Task: estimate the r2SCAN meta-GGA result for MoLi4O5 [P-1, no. 2].
Answer: average volume of lithium atoms by Bader partitioning 2.9 Å3, average volume of molybdenum atoms by Bader partitioning 8.4 Å3 and average volume of oxygen atoms by Bader partitioning 13.6 Å3

Task: estimate the r2SCAN meta-GGA result for Pd2VTe4 [C2/m].
Answer: average volume of palladium atoms by Bader partitioning 18.6 Å3, average volume of vanadium atoms by Bader partitioning 11.6 Å3 and average volume of tellurium atoms by Bader partitioning 29.2 Å3

Q: What does r2SCAN meta-GGA give for Pt3PdNi2 [P4/mmm, no. 123]?
A: The average volume of nickel atoms by Bader partitioning is 9.7 Å3, the average volume of palladium atoms by Bader partitioning is 14.2 Å3 and the average volume of platinum atoms by Bader partitioning is 16.4 Å3.

Q: What does r2SCAN+rVV10 give for C10H8AgN3O2 [P2/c]?
A: The average volume of silver atoms by Bader partitioning is 20.7 Å3, the average volume of carbon atoms by Bader partitioning is 9.9 Å3, the average volume of oxygen atoms by Bader partitioning is 15.2 Å3, the average volume of nitrogen atoms by Bader partitioning is 12.0 Å3 and the average volume of hydrogen atoms by Bader partitioning is 6.1 Å3.

Q: What does r2SCAN meta-GGA give for Sn2TiO4 [P42/mbc, no. 135]?
A: The average volume of titanium atoms by Bader partitioning is 6.9 Å3, the average volume of tin atoms by Bader partitioning is 23.2 Å3 and the average volume of oxygen atoms by Bader partitioning is 13.6 Å3.

Task: estimate the r2SCAN meta-GGA result for InNi5Ce [P63/mmc, no. 194].
Answer: average volume of cerium atoms by Bader partitioning 18.3 Å3, average volume of nickel atoms by Bader partitioning 12.9 Å3 and average volume of indium atoms by Bader partitioning 17.3 Å3

Task: estimate the r2SCAN meta-GGA result for YIrIn [P-62m].
Answer: average volume of yttrium atoms by Bader partitioning 15.2 Å3, average volume of iridium atoms by Bader partitioning 28.1 Å3 and average volume of indium atoms by Bader partitioning 20.4 Å3

Task: estimate the r2SCAN meta-GGA result for Sc2SrO4 [Pnma, no. 62].
Answer: average volume of strontium atoms by Bader partitioning 15.2 Å3, average volume of scandium atoms by Bader partitioning 8.5 Å3 and average volume of oxygen atoms by Bader partitioning 13.8 Å3